DFT results

InVF6 (space group Fm-3m), on the lattice of LuVF6
functional: TPSS
spin polarization near the Fermi level: 100 %
maximum spin magnetic moment on a single atom: 1.851 μ_B

In3Cd2ZnMn (space group C2/m)
functional: DFT (PBEsol)
spin polarization near the Fermi level: -8.03 %
maximum spin magnetic moment on a single atom: 3.546 μ_B